According to TASK, an N vacancy near the interface of SiO2 on Si3N4 (a-Si3N4 side, 6.2 Å from interface 2, site with 3 Si nearest neighbors) (remark: one site in one model; a metastable level in HSE06; the glass itself may hold the carrier; includes a wider rearrangement of the stack; not converged with the cell's size; the same calculation in HSE06 missed its lab check) has a thermodynamic charge-state transition energy (+3/+2) measured from the valence band top of amorphous Si3N4 of 0.04 eV.